Computed values

DFT (r2SCAN) predicts that an O atom (bonded to 2 Ga and 1 Zn; 3.22 Å from the defect) at an O vacancy holding two H (charge +2; as one H on metal and a hydroxyl; the missing O was bonded to 1 Ga and 3 Zn; nearest metals Zn at 1.8 Å, Zn at 1.9 Å, Zn at 2.1 Å, Ga at 2.4 Å and In at 3.4 Å) in amorphous mixed oxide of indium, gallium and zinc in the atomic proportions 1:2:1 (remark: such values missed their lab check; a learned potential made the glass) has a ¹⁷O QCC (C_Q) of 5.02 MHz and an electric field gradient asymmetry parameter of 0.72.

HSE06-D3(BJ)//r2SCAN+rVV10 gives the reaction N-H* + Ru(acac)2(CO)2 → N-Ru(acac)(CO)2* + Hacac (Ru(acac)2(CO)2 = bis(acetylacetonato)dicarbonylruthenium) on AlN(0001) with a mixed 3:1 NH2:NH3 termination, one group on every top Al atom (in-plane cell area 1.00 nm²) (remark: not checked against measurements; the polar slab has an unscreened field) a reaction energy with the products still adsorbed, referenced to the separated reactants of 0.50 eV, an overall reaction energy, separated reactants to separated products of 0.85 eV, an overall energy change from isolated reactants to isolated products (with annealing of the surface) of -0.51 eV and a by-product desorption energy of 0.35 eV.

hybrid DFT (HSE06) predicts that V_{Mg}–V_{O} in B1 magnesia (charge -1, spin 1/2, about C4v symmetry, nucleus: O with 6 Mg at 2.09 to 2.13 Å, 3.66 Å from the atom with the most spin, mean of 4 alike) has a ¹⁷O principal hyperfine coupling constant (smallest in magnitude) of -13.9 MHz, an intermediate-magnitude principal value of the ¹⁷O hyperfine tensor of -13.9 MHz, an oxygen-17 hyperfine interaction tensor eigenvalue farthest from zero of -22.2 MHz and a core contribution to the ¹⁷O Fermi contact term of 1.89 MHz.

r2SCAN on HSE06 geometries gives the Ag_{i} defect in alpha-quartz silicon dioxide (charge +2, spin 1/2, about C2 symmetry, nucleus: O with 2 Si at 1.69 Å and 1 Ag at 2.06 Å, 2.06 Å from the atom with the most spin, mean of 2 alike) (remark: in a test radical the isotropic part was over 25% off the all-electron value) an isotropic ¹⁷O hyperfine constant A_iso of -42.0 MHz and an axial component of the ¹⁷O hyperfine tensor, (A∥ − A_iso)/2 of -22.6 MHz.

r2SCAN+rVV10 predicts that a 3-atom Ni cluster on monolayer WS2 (unreacted with the surface) (remark: this method missed its lab check) has an energy of the heaped or upright form less the flat-lying form of 0.88 eV.

r2SCAN+rVV10 predicts that the reaction Ge-H* + SiMe3(NMe2) → Ge-SiMe3* + HNMe2 (ligand exchange on a hydrogen-ended surface) on Ge(100)-(2×1) with H-Ge-Ge-H surface dimers (in-plane supercell area 1.28 nm²) has a bond distance of the new Si-Ge bond in the product state of 2.40 Å.

DFT (r2SCAN) predicts that the Mo_Al-O_i pair in cubic aluminum (space group Fm-3m) (4.31 Å pair in a 108-site cell, 1 host atom common to both first shells, O–Al coordination number 4) has a relaxation volume difference ΔΩ_rel (pair minus sum of isolated defects) of 0.4 Å^3, a max. displacement of a matrix atom of 0.17 Å, a partial charge on molybdenum from Bader analysis of -2.11 e, a minimum Mo-Al distance of 2.69 Å, an off-center displacement of Mo of 0.01 Å and a partial charge on oxygen from Bader analysis of -1.86 e.

r2SCAN ΔSCF on r2SCAN+rVV10 geometries gives a surface Zn atom (bonded to 4 O; 1.3 Å below the adsorbate-free surface's top heavy atom; one of 3 alike) beside the adsorbed product of the step OH* + EtSH → SEt* + H2O on hydroxylated wurtzite ZnO(0001), with 5.6 bridging OH per nm² (coverage 0.92 per nm²) (remark: its lab check passed, but had no case like this; the slab has an unscreened polarization field; the slab's own field lowers the top's lines by roughly 0.2 eV against the substrate's; the product may have lower forms) a ΔE_B(Zn 2p3/2) relative to the substrate line of 0.59 eV and an initial-state component of the Zn 2p3/2 binding energy shift with respect to the substrate line of 0.43 eV.

r2SCAN+rVV10 gives MeSO3H adsorbed on Si(100)-(2×1), with one H on each dimer atom (coverage 0.85 per nm², intact) a Bader charge on the adsorbate (net, positive for electron loss) of -0.05 e and a VL shift upon adsorption of -0.29 eV.

r2SCAN+rVV10 predicts that B3-type GaN with cation-site occupancies of 4.17% Ca and 4.17% Zr (zero external stress, random alloy modelled by one Ga44Ca2Zr2N48 SQS) (remark: not checked against measurements) has a total energy relative to the wurtzite structure of 34.7 meV per formula unit.

hybrid DFT (HSE06) predicts that oxygen interstitial close to the SiO2/Si3N4 interface (2.9 Å from interface 1 in a-Si3N4, bonded to 2 Si for q = +1 and to 2 Si for q = -2) (remark: one site in one model) has a net spin magnetic moment in charge state -1 of 1 μB, an O–Si bond length, the shortest bond of the O atom, in charge state -1 of 1.616 Å, a net atomic charge on the O atom from IAO population analysis, charge state -1 of -0.91 e and a maximum on-site spin moment from Hirshfeld partitioning, on Si, charge state -1 of 0.25 μB.

DFT (r2SCAN) predicts that bulk diffusion of S in Cu (remark: this method missed its lab check) has a substitutional S energy relative to the most stable S site there of 0.00 eV and an energy of the S–vacancy pair on the Cu lattice sites above the S ground-state configuration there of 0.73 eV.